First-principles data

With PBE+D3(BJ), we obtain for a 2D form of ReSe4W in Cm (2 ML) an energy of cleavage of 0.61 J/m². Calculations on a Cu dopant on a Mg site (Cu_Mg) (next to 2 As and 3 Br) in AsBr3Cl2Mg4 in P-62m (12.5% Cu doping) with DFT-r2SCAN yield a cell parameter a of 7.493 Å, a unit-cell parameter c of 5.391 Å, an average distance from the impurity site to the 5 nearest atoms of 2.592 Å and a change in average atomic volume of -0.810 %.